At the HISS level, interstitial H in a-InGaZnO4 cooled at a rate of 3 K ps⁻¹ (168-atom sample no. 1) (remark: a learned potential made the glass; the activation energy is too high, to judge by measurements; corrected for the glass's own relaxation) shows a migration energy for long-range transport measured from the global-minimum site, charge state +1 of 1.55 eV.